scission of surface-bound CF<sub>3</sub>CO into surface-bound CF<sub>3</sub> and CO on Rh(111) predosed with I to 4.0 atoms/nm², 1.01 nm² cell by r2SCAN+rVV10//rev-vdW-DF2 (remark: the same calculation in rev-vdW-DF2 missed its lab check on clean surfaces' barriers; the slab's lower magnetic state isn't used) => activation barrier from the adsorbed reactant 1.49 eV, reverse activation barrier from the separately adsorbed products 2.45 eV, energy of the transition state less that on the clean surface, both relative to the gas 0.28 eV
Al(C<sub>2</sub>H<sub>5</sub>)<sub>3</sub>* → Al(C<sub>2</sub>H<sub>5</sub>)<sub>2</sub>* + C<sub>2</sub>H<sub>5</sub>* on Al/Sc-terminated Al<sub>3</sub>Sc(111) by rev-vdW-DF2 (remark: this method missed its lab check) => activation barrier from the adsorbed reactant 0.18 eV, energy of the transition state relative to the gas-phase reactant -1.25 eV
the reaction H2* → 2 H* on Ru(0001) precovered with 5.9 I per nm², 1.02 nm² cell by rev-vdW-DF2 (remark: this method missed its lab check on clean surfaces' barriers) => activation barrier from the adsorbed reactant 0.08 eV, reverse activation barrier from the separately adsorbed products 0.31 eV, energy of the transition state relative to the gas-phase reactant -0.42 eV, energy of the transition state less that on the clean surface, both relative to the gas 0.07 eV
reaction Si2* → 2 Si* on Al-terminated γ-TiAl(110) by r2SCAN+rVV10//rev-vdW-DF2 (remark: the same calculation in rev-vdW-DF2 missed its lab check; the saddle has no imaginary mode on a rigid slab; the slab's lower magnetic state isn't used) => activation barrier from the adsorbed reactant 0.59 eV
the reaction CHOH* → COH* + H* on Ni/Si-terminated NiSi(010) (axes b < a < c) by r2SCAN+rVV10//rev-vdW-DF2 (remark: the same calculation in rev-vdW-DF2 missed its lab check) => activation barrier from the adsorbed reactant 1.09 eV
HCO(ads) → CH(ads) + O(ads) on the Mo(321) surface by rev-vdW-DF2 (remark: this method missed its lab check) => activation barrier from the adsorbed reactant 0.23 eV
CH<sub>3</sub>NHCH<sub>2</sub>(ads) → CH<sub>3</sub>NHCH(ads) + H(ads) on the W(110) surface by rev-vdW-DF2 (remark: this method missed its lab check) => activation barrier from the adsorbed reactant 0.51 eV
the reaction cyclo[CH2CH2CHCHCH]* → CpH* + H* on Si-terminated NbSi2(10-12) by rev-vdW-DF2 (remark: this method missed its lab check; the surface itself rearranges; the barrier may be far too high, as the path may not begin at the reactant's lowest pose) => activation barrier from the adsorbed reactant 1.36 eV
Ti(NH<sub>2</sub>)Cl<sub>2</sub>* → TiCl<sub>2</sub>* + NH<sub>2</sub>* on N/Ti-terminated TiN(100) by r2SCAN+rVV10//rev-vdW-DF2 (remark: the same calculation in rev-vdW-DF2 missed its lab check) => activation barrier from the adsorbed reactant 1.24 eV
the reaction Ta(NH3)Cl4* → Ta(NH2)Cl4* + H* on N-terminated ε-TaN(10-11) by r2SCAN+rVV10//rev-vdW-DF2 (remark: the same calculation in rev-vdW-DF2 missed its lab check) => activation barrier from the adsorbed reactant 1.19 eV
dissociation of adsorbed AlH(CH<sub>3</sub>)I into AlH(CH<sub>3</sub>)* and I* on Al-terminated θ-CuAl<sub>2</sub>(001) by rev-vdW-DF2 (remark: this method missed its lab check; an earlier saddle may be higher) => activation barrier from the adsorbed reactant 0.13 eV, energy of the transition state relative to the gas-phase reactant -1.75 eV
the reaction AlCpCl* → Al(Cp)* + Cl* on Al/Ir-terminated IrAl(110) by optB88-vdW//rev-vdW-DF2 (remark: the same calculation in rev-vdW-DF2 missed its lab check) => activation barrier from the adsorbed reactant 0.95 eV
the reaction CH2CH* → C2H2* + H* on Co/Si-terminated CoSi(100) by optB88-vdW//rev-vdW-DF2 (remark: the same calculation in rev-vdW-DF2 missed its lab check) => activation barrier from the adsorbed reactant 1.57 eV
the reaction AlCl3F* → AlCl3* + F* on Al/Rh-terminated RhAl(110) by RPBE//rev-vdW-DF2 (remark: only an estimate, as no saddle converged) => activation barrier from the adsorbed reactant 1.38 eV
reaction SiCl* → Cl* + Si* on Mo/Si-terminated tetragonal MoSi2(110) by RPBE//rev-vdW-DF2 (remark: an earlier saddle may be higher) => activation barrier from the adsorbed reactant 0.29 eV
reaction Ni(iPr-dad)* → Ni(CH3CH(CH3)NCHCNCH(CH3)CH3)* + H* on Si-terminated NiSi2(111), iPr-dad: 1,4-diisopropyl-1,4-diazabutadiene by rev-vdW-DF2 (remark: this method missed its lab check) => activation barrier from the adsorbed reactant 1.09 eV
on Ir(111), the step Ir(cyclo-CH<sub>2</sub>CHCHCHCHCH)(a) → Ir(a) + cyclo-CH<sub>2</sub>CHCHCHCHCH(a) by rev-vdW-DF2 (remark: this method missed its lab check) => activation barrier from the adsorbed reactant 0.68 eV
the reaction SiF3I* → SiF2I* + F* on Ni-terminated δ-Ni2Si(100) (axes b < a < c) by optB88-vdW//rev-vdW-DF2 (remark: the same calculation in rev-vdW-DF2 missed its lab check; DFT didn't follow the whole path) => activation barrier from the adsorbed reactant 0.85 eV, energy of the transition state relative to the gas-phase reactant 0.01 eV
H atom transfer from adsorbed PH<sub>2</sub> to the Si-terminated CoSi<sub>2</sub>(111) surface, leaving PH* by rev-vdW-DF2 (remark: this method missed its lab check; the barrier may be too low, as DFT didn't follow the whole path) => activation barrier from the adsorbed reactant 0.49 eV
formation of acac* and O* from CH<sub>3</sub>C(O)<sub>2</sub>CHC(CH<sub>3</sub>)O* on the (111) surface of Ni, acac: acetylacetonate by RPBE//rev-vdW-DF2 => activation barrier from the adsorbed reactant 0.10 eV
reaction C<sub>2</sub>H<sub>5</sub>* → CH<sub>3</sub>* + CH<sub>2</sub>* on Ru/Si-terminated CsCl-type RuSi(110) by RPBE//rev-vdW-DF2 => activation barrier from the adsorbed reactant 2.06 eV
the reaction Mo(NH2)Cl2* → Mo(NH)Cl2* + H* on Mo/N-terminated β-Mo2N(001) by r2SCAN+rVV10//rev-vdW-DF2 (remark: the same calculation in rev-vdW-DF2 missed its lab check) => activation barrier from the adsorbed reactant 1.71 eV
elementary step Al(C<sub>2</sub>H<sub>5</sub>)<sub>3</sub>Cl* → Al(C<sub>2</sub>H<sub>5</sub>)<sub>3</sub>* + Cl* at the Al/Co-terminated (110) surface of CoAl by RPBE//rev-vdW-DF2 => activation barrier from the adsorbed reactant 0.10 eV
fragmentation of adsorbed SiBrN(CH<sub>3</sub>)<sub>2</sub> into N(CH<sub>3</sub>)<sub>2</sub> and SiBr adspecies on Si-terminated TaSi<sub>2</sub>(10-12) by RPBE//rev-vdW-DF2 => activation barrier from the adsorbed reactant 0.30 eV